Compound & Space group & Case & measured & Theory & Theoretical band gap [eV] \\
\hline
CdAu$_{4}$Hf & C2/m & - & - & GAM & 0.00 \\
ScTe2 & Immm & +1% uniaxial strain along [010] & - & PBEsol & 0.00 \\
C$_{3}$H$_{6}$N$_{8}$O & P2$_{1}$/c & at 2 GPa & - & HSE06+D3(BJ) & 4.22 \\
Nb$_{4}$Ca$_{2}$Ba$_{3}$O$_{15}$ & P3m1 & on the lattice of Ba3Sr2Nb4O15 & - & DD-PBE0 & 4.39 \\
Ag$_{3}$PSe$_{4}$ & P$\bar{4}$3m & - & - & TASK & 0.15 \\
SnNi$_{5}$S$_{2}$ & I4/mmm & on the lattice of Ni5GeS2 & - & rev-vdW-DF2 & 0.00 \\
GaAlFe$_{6}$Si$_{4}$ & P6/mmm & - & - & PBEsol+DMFT & 0.00 \\
BaKAs & F$\bar{4}$3m & - & - & LAK & 1.47 \\
SiGeC2 & P3m1 & at 8 GPa & - & r²SCAN & 2.03 \\
Ca$_{2}$Sr$_{2}$Sb$_{2}$S & I4/mmm & on the lattice of Sr2Ca2Sb2Se & - & TPSSh & 1.30 \\
NiZrSi & P$\bar{6}$2m & - & - & HISS+SOC & 0.00 \\
Ru$_{2}$LuBP & Cmcm & - & - & SCAN+rVV10 & 0.00 \\
B2 CdAg & - & +0.75% biaxial strain in the (001) plane & unstrained CdAg (Pm-3m): band gap 0 eV (metallic, no gap) & WC & 0.00 \\
rutile vanadium(IV) oxide & - & - & VO2 (phase not stated): band gap 0.61 eV (semiconducting phase, from analysis of transport data, electrical measurements) & HLE17 & 0.00 \\
Hf2ZrW3N6 & P-62m & - & - & HSE06 & 0.00 \\
IAtCl2 & P-1 & at 1 GPa & - & optB86b-vdW & 0.67 \\